| Compound | Space group | System | Functional | Result |
|---|---|---|---|---|
| Hf2In3Zn | P2/m, no. 10 | - | LDA | DOS near EF (about ±0.4 eV) 0.400 states/eV per atom |
| In6SbAs5 | Cm | - | PBEsol | DOS near EF (about ±0.4 eV) 0.082 states/eV per atom |
| NiSiZr | Pnma, no. 62 | on the lattice of ZrPtSi | OFR2 | DOS near EF (about ±0.4 eV) 0.518 states/eV per atom |
| Zr6Ta3Ir2Rh | Cmmm | +2.25% biaxial strain in the (100) plane, other dimensions held | r2SCAN | DOS near EF (about ±0.4 eV) 0.858 states/eV per atom; strain energy 20.22 meV/atom; avg. in-plane stress (+ = tension) 7.296 GPa |
| AuCuLu10 | I4/mmm, no. 139 | -1.2% uniaxial strain along [001] | HSE06 | DOS near EF (about ±0.4 eV) 1.012 states/eV per atom; strain energy 0.702 meV/atom; uniaxial stress (+ tensile, − compressive) -0.723 GPa |
| V6Cr3Mo | Amm2 | - | PBEsol | DOS near EF (about ±0.4 eV) 1.139 states/eV per atom; highest Γ-point phonon frequency of the simulation cell 310.7 cm^-1; mixing energy relative to V3Cr2 and V3Mo2 in the I4/mmm structure 15.35 meV/atom |
| Al2GaLa3Y3Zn3 | Imm2, no. 44 | - | LDA | DOS near EF (about ±0.4 eV) 0.818 states/eV per atom |
| LiPd2Y6Zn3 | I4mm, no. 107 | on the lattice of Y6Pd2LiAg3 | r2SCAN | DOS near EF (about ±0.4 eV) 0.676 states/eV per atom |
| Li4Ta5W | Cmmm, no. 65 | - | r²SCAN+D3(BJ) | DOS near EF (about ±0.4 eV) 0.659 states/eV per atom; mixing energy relative to Ta3Li2 and W3Li2 in the I4/mmm structure -45.81 meV/atom |
| CoNb4PdTi6 | I4/mmm, no. 139 | +1% biaxial strain in the (110) plane | PBEsol | DOS near EF (about ±0.4 eV) 1.263 states/eV per atom; strain energy 0.944 meV/atom; avg. in-plane stress (+ = tension) 1.103 GPa |
| AlAu4 | I4/m, no. 87 | - | HISS | DOS near EF (about ±0.4 eV) 0.236 states/eV per atom |
| Ir2O8RuV | Immm, no. 71 | - | LDA | DOS near EF (about ±0.4 eV) 0.529 states/eV per atom; spin polarisation near the Fermi level 16.22 %; maximum atom-resolved spin moment 0.592 μB |
| La2CoRhSi6 | Amm2 | - | TASK | DOS near EF (about ±0.4 eV) 0.307 states/eV per atom |
| rock-salt CdSe | - | - | LDA | DOS near EF (about ±0.4 eV) 0.405 states/eV per atom |
| HfPt | P4/nmm, no. 129 | - | LDA | DOS near EF (about ±0.4 eV) 0.770 states/eV per atom |
| C6Si3Ta2Ti | P3m1, no. 156 | +3.6% shear strain between [0001] and [11-20] | TM | DOS near EF (about ±0.4 eV) 0.306 states/eV per atom; strain energy 1.990 meV/atom; shearing stress 1.406 GPa |
| C6Nb2Ta3V | P3m1, no. 156 | on the lattice of HfTa3Nb2C6 | revTPSS | DOS near EF (about ±0.4 eV) 0.401 states/eV per atom |
| Fe3Co2Ni | P2/m | - | SCAN+rVV10 | DOS near EF (about ±0.4 eV) 0.694 states/eV per atom; spin polarisation near the Fermi level -63.55 %; maximum atom-resolved spin moment 2.948 μB |
| AlIr4Si2SnSr4 | I4mm, no. 107 | - | r2SCAN | DOS near EF (about ±0.4 eV) 0.486 states/eV per atom; highest Γ-point phonon frequency of the simulation cell 365.9 cm^-1; mixing energy relative to Sr2Ir2AlSi and Sr2Ir2SnSi in the P4mm structure 1.630 meV/atom |
| AuPt4 | C2/m, no. 12 | - | PBEsol | DOS near EF (about ±0.4 eV) 1.244 states/eV per atom; highest Γ-point phonon frequency of the simulation cell 191.8 cm^-1 |
| TiV10Zr | C2/m, no. 12 | - | PBEsol | DOS near EF (about ±0.4 eV) 1.628 states/eV per atom; Voigt–Reuss–Hill shear modulus 23.56 GPa; Young's modulus (Voigt–Reuss–Hill average) 67.49 GPa; highest Γ-point phonon frequency of the simulation cell 265.8 cm^-1; Poisson's ratio (Voigt–Reuss–Hill average) 0.433; vL (polycrystal) 5.552 km s⁻¹ |
| Co4Al4SiGe | C2/m | - | LDA | DOS near EF (about ±0.4 eV) 0.592 states/eV per atom |
| Sc6Ni2RuIr3 | C2/m | - | r2SCAN | DOS near EF (about ±0.4 eV) 0.412 states/eV per atom; highest Γ-point phonon frequency of the simulation cell 292.5 cm^-1; mixing energy relative to Sc2RuIr and Sc2NiIr in the P4/mmm structure -13.64 meV/atom |
| GaNTi3 | Pm-3m, no. 221 | - | r2SCAN | DOS near EF (about ±0.4 eV) 1.040 states/eV per atom; highest Γ-point phonon frequency of the simulation cell 649.9 cm^-1 |